DFT results

Hf2Na2O5 in #12 was studied in MACE-MPA-0 (machine-learned potential), where its K_0 equals 47 GPa.
Ni2Pt2Mn in #12 was studied in PBEsol (remark: not the ground state), where its K_0 equals 209 GPa.